the reactant complex of the gas-phase insertion SnCl2 + SiCl2 → Sn(SiCl3)Cl, singlet by ωB97X-D3(BJ) -> ΔS(298 K, 1 bar) relative to separated reactants -168.6 J/(mol K), length of the additional Sn-Cl bond between the two reactants 2.61 Å, Sn-Cl MBO (additional reactant–reactant bond) 0.49, Hirshfeld charge of the first reactant fragment 0.07 e
freestanding (001)-oriented ZrO2 thin film 6 cation layers thick, cut from the ferroelectric orthorhombic Pca2_1 phase, polar axis c, 1×2 cell, with 2 × (OH⁻ added on the positive face and H⁺ added on the negative face), doped with 1 Sn for Zr per 53 Å² cell, dopants in the middle layers by LDA on r²SCAN+rVV10 geometries (remark: not checked against measurements; sensitive to the arrangement of H; its sign can depend on which middle layer the dopants took) -> doping-induced change in the vacuum level difference (positive polar surface minus negative polar surface) 0.12 eV
the gas-phase ligand exchange Ta(C2H5)F4 + Zn(C2H5)2 → Ta(C2H5)2F3 + Zn(C2H5)F by collision-limit rate theory on ωB97M-V//ωB97X-D3(BJ) (remark: not checked against measurements; no saddle was found, and the real rate may be far lower; one step's saddle wasn't found in DFT) -> common logarithm of an upper bound on the high-pressure-limit reaction probability per collision at 100 °C -8.7, common logarithm of an upper bound on the high-pressure-limit reaction probability per collision at 200 °C -6.9, common logarithm of an upper bound on the high-pressure-limit reaction probability per collision at 300 °C -5.7, common logarithm of an upper bound on the high-pressure-limit reaction probability per collision at 400 °C -4.9
beta-Si3N4 in P63/m, B on Si's site next to C on Si's site, net spin 1 μB at charge 0 and 0 μB at charge -1, in a metastable form at charge 0 by r²SCAN (remark: the pair isn't bound at some charges; such energies were too low in their lab check) -> vertical emission energy for radiative capture of an electron by the defect in charge state 0 3.97 eV, E_opt (vertical), hole photoionization to the valence band from charge 0 1.02 eV
monoclinic HfO2 in P2_1/c, #14, strontium atom occupying a hafnium lattice site adjacent to a nitrogen atom occupying an oxygen lattice site, charge +2, spin 1/2, on the O site with 3 Hf at a mean 2.08 Å, about C1 symmetry, nucleus: O with 4 Hf at 2.09 to 2.28 Å, 2.43 Å from the atom with the most spin by HSE -> l = 1 component of the spin population in the atom's PAW sphere 0.015 electrons
MoP in P-6m2, WC-type structure, in shear on (10-10) along [-12-10], other stresses relaxed by GGA-PBEsol -> τ_true at shear strain γ = 19.6% 15.4 GPa, τ_true at shear strain γ = 21% 15.3 GPa, τ_true at shear strain γ = 22.8% 14.7 GPa, τ_true at shear strain γ = 24.5% 13.8 GPa
clean Ta(110) surface, F atom (bonded to 2 Ta of the surface) of reacted NF3 (split into N (on Ta) and 3 × F (on Ta)), coverage 0.81 per nm² by r²SCAN+rVV10 (remark: other products may be lower) -> length of the shortest bond from fluorine to surface tantalum 2.09 Å, largest F(adsorbate)–Ta(surface) bond distance 2.14 Å, vertical distance above the highest heavy atom of the adsorbate-free surface 1.7 Å
amorphous indium gallium oxide with an atomic In:Ga ratio of 1:1, O atom (neighbours Ga at 1.86 Å (which has 5 O), In at 2.07 Å (4 O), In at 2.16 Å (5 O); 2.78 Å from the defect) at an O vacancy (charge 0; the missing O was bonded to 3 In and 1 Ga; nearest metals Ga at 1.6 Å, In at 2.1 Å, In at 2.3 Å, In at 2.6 Å and In at 3.2 Å) by r²SCAN with a full core hole (remark: such values missed their lab check; a learned potential made the glass) -> ΔE_onset (O K-edge XAS, relative to the same atom without the defect) -0.09 eV, O K-edge XANES centroid shift (same atom, with defect minus without) -0.13 eV
gaseous Pt(OH)2(CO)2 by ωB97X-D3(BJ) -> total dipole moment 4.18 D
OCH3-functionalized α-cristobalite SiO2(101) at 4.9 nm⁻², recoil ejection of O from the surface, kick along the outward normal to the O atom, which has 2 O-Si bonds to the surface and lies 3.31 Å below the highest atom, 1.63 nm² cell at 0 K, one trajectory after a recoil of 12.02 eV by r²SCAN molecular dynamics -> elevation of O relative to its starting height at an elapsed time of 4.59 fs 0.54 Å, elevation of O relative to its starting height at an elapsed time of 9.95 fs 1.07 Å, elevation of O relative to its starting height at an elapsed time of 17.44 fs 1.58 Å, elevation of O relative to its starting height at an elapsed time of 26.44 fs 2.02 Å, elevation of O relative to its starting height at an elapsed time of 39.94 fs 2.52 Å, elevation of O relative to its starting height at an elapsed time of 56.44 fs 3.01 Å
single iron atom on the (100) face of tungsten by r²SCAN+rVV10 (remark: this method missed its lab check on metal adatoms; the program warned about an electronic state; the slab's magnetism may be an artefact) -> adatom binding energy relative to the free atom (negative = bound) -4.926 eV
wurtzite ZnO doped with 25% Ca on the cation sites, (0001) film at +3% biaxial strain, one quasi-random Zn36Ca12O48 cell by r²SCAN+rVV10 -> V per cation 25.95 Å^3, c/a 1.432, mean u parameter 0.4170, average in-plane stress (positive = tensile, negative = compressive) 4.2 GPa
clean (101)-oriented anatase-type TiO2 surface, C atom (bonded to 3 H and S) of intact adsorbed MeSH, coverage 0.86 per nm² by r²SCAN+rVV10 -> length of the C–H bond 1.09 Å, length of the C–S bond 1.81 Å, vertical distance above the highest heavy atom of the adsorbate-free surface 2.3 Å
pristine AlN (10-10) facet, C atom (in C8H24N4Ta; bonded to 3 H and N; C-N 1.46 Å; one of 2 alike) of reacted Ta(NMe2)5 (split into C8H24N4Ta (on Al and N) and C2H6N (on Al)), coverage 0.59 per nm² by PBEsol ΔSCF on r²SCAN+rVV10 geometries (remark: not checked against measurements; other products may be lower) -> ΔE_B(C 1s) relative to C bonded to 3 H and N in the free Ta(NMe2)5 molecule 1.40 eV
a single Co adatom on two layers of pseudomorphic Ag on Pt(111) by GGA-PBEsol (remark: the added element's arrangement is assumed) -> distance to the closest Ag atom at the energetically most favorable site 2.52 Å, h_ad at the global-minimum site (zero at the clean surface's outermost atom) 1.90 Å, atoms-in-molecules (AIM) charge at the lowest-energy site 0.25 e, adatom spin moment magnitude (Hirshfeld) at the preferred adsorption site 2.13 μB, hcp−fcc hollow-site energy difference 0.014 eV
reaction MoCp2Cl2* → MoCp2Cl* + Cl* on Mo(110) precovered with 24.0 B per nm², 1.75 nm² cell by r²SCAN+rVV10//rev-vdW-DF2 (remark: the same calculation in rev-vdW-DF2 missed its lab check on clean surfaces' barriers; the search may have missed a lower arrangement of the layer) -> activation energy from the adsorbed reactant 0.38 eV, transition-state level on the energy profile, with the gas-phase reactant as zero -1.74 eV